Calculated properties

PBEsol ΔSCF on r2SCAN+rVV10 geometries gives a surface N atom (bonded to 3 Al, and to Pt of the adsorbate; 0.1 Å above the adsorbate-free surface's top heavy atom; one of 2 alike) beside adsorbed Pt(MeCp)Me3 (with a ligand detached from its metal) on clean (10-10)-oriented AlN surface (coverage = 1.08/nm2) (remark: its lab check passed, but had no case like this; partly dissociated, with a bond stretched by over 18%) an E_B(N 1s) − E_B(substrate N 1s) of -0.22 eV.
HSE06 ΔSCF on r2SCAN+rVV10 geometries gives an N atom (bonded to 2 C and Hf, and to Hf of the surface) of intact adsorbed Hf(NEtMe)4 on hydroxylated m-HfO₂(-111) termination (per nm²: 2.3 terminal OH, 2.3 μ-OH, 2.3 H₂O) (coverage = 0.76/nm2) (remark: not checked against measurements; at best metastable, as a reacted form is lower; a bond of the surface opens) a N 1s core-level shift relative to N bonded to 2 C and one Hf in gas-phase Hf(NEtMe)4 of -0.01 eV.